Simulation summary

With transition-state theory on RPBE//r²SCAN+rVV10, we obtain for the etch step (*Si)Si(OH)3 + H2O(g) → *SiH + Si(OH)4(g) (H2O breaking the last Si-Si back bond; once the site has reacted with 2 H2O) on Si0.5Ge0.5(100)-(2×1), with one H on each dimer atom (at the Si that starts bonded to O at 1.63, O at 1.64, O at 1.65 and Si at 2.36 Å, whose 2.36 Å bond breaks, 1.22 nm² cell) (remark: r2SCAN+rVV10 missed its lab check on barriers; one random arrangement of the alloy) a common logarithm of the rate in s⁻¹ per empty site for crossing the barrier from the gas at 1 Torr and 25 °C of -20.6, a common logarithm of the rate in s⁻¹ per empty site for crossing the barrier from the gas at 1 Torr and 250 °C of -11.1 and a common logarithm of the rate in s⁻¹ per empty site for crossing the barrier from the gas at 1 Torr and 600 °C of -6.0. Calculations on CHC* + O* → C2* + OH* on Mo(321) with RPBE//rev-vdW-DF2 yield an E_act vs. separately adsorbed reactants of 1.51 eV. Calculations on the gas-phase dissociative electron attachment e⁻ + SiMe2(NH2)2 → SiMe2(NH2)⁻ + NH2 with PBE0-D3(BJ)//ωB97X-D3(BJ) (remark: not checked against measurements) yield a thermochemical onset at 0 K of 3.85 eV. With r²SCAN+rVV10, we obtain for Cr(CO)6 adsorbed on Si(100)-(2×1), with one Cl on each dimer atom (coverage 0.85 per nm², intact) a surface preparation energy (distortion to the adsorption geometry) of 0.00 eV, a deformation energy of the adsorbate of 0.00 eV, an interaction term of the adsorption energy, with adsorbate and surface in their deformed geometries of -0.32 eV and a dispersion component of the adsorption energy from the nonlocal correlation functional of -0.25 eV. Calculations on the reaction AlH2Cl* → AlHCl* + H* on W(110) with rev-vdW-DF2 yield a TS Al···H distance (bond cleavage) of 1.91 Å, a ν_imag of the transition state (magnitude, slab frozen) of 220 cm⁻¹, a net Bader charge of the adsorbate at the transition state of -0.27 e and a ZPE correction to E_a,fwd of -0.04 eV. With transition-state theory on r²SCAN+rVV10, we obtain for the reaction O-H* + Ru(chd)(CO)3 → O-Ru(CO)3(chd·H)* (Ru(chd)(CO)3 = tricarbonyl(1,3-cyclohexadiene)ruthenium) at a full inhibitor layer of (dimethylamino)trimethylsilane (bound by SiMe3(NMe2) + H* → SiC3H9* + C2H7N; 0.7 per nm²) on methyl-terminated amorphous SiO2 with residual OH (2.8 Si-CH3 and 1.4 OH per nm²), a model of SiOCH (A = 1.45 nm², P = 10 Pa) (remark: not checked against measurements; from a constrained structure, not a true saddle; one patch of a glass that a learned potential made; the slab may have a lower form; with estimated vibrations) a log10 A (s⁻¹), reaction from the adsorbed state, 250 °C of 11.5 and a log10(k/s⁻¹) from the adsorbed state at 250 °C of -26.8. Calculations on an O atom (of a hydroxyl; neighbours Zn at 2.03 Å (which has 4 O), Zn at 2.08 Å (4 O), In at 2.28 Å (6 O); H at 0.996 Å; 1.0 Å from the defect) at interstitial H (charge +1; as a hydroxyl; nearest metals Zn at 2.3 Å, Zn at 2.6 Å, In at 2.6 Å, In at 2.6 Å and Ga at 2.8 Å) in a-In–Ga–Zn–O with cation ratio In:Ga:Zn = 5:1:3 with HSE06 ΔSCF on r²SCAN geometries (remark: a learned potential made the glass; without the cell's charged background, about 0.2 eV higher per unit of positive charge) yield an O 1s chemical shift in binding energy, referenced to the average of all O sites in the defect-free film of 1.39 eV. Calculations on the (Cr_Ru–V_Ru) defect complex in hcp Ru (in the lowest-energy configuration along its migration path) with PBEsol (remark: a rival form or path lies close; this method missed its lab check) yield a relaxation volume ΔV_rel of -5.9 Å^3.